* HfCdBi (P4/nmm): DFT-r2SCAN magnetic moment 0.0 μB/atom
* cubic Tl3AgI4 (I-43m): r2SCAN+rVV10 magnetic moment 0.0 μB/atom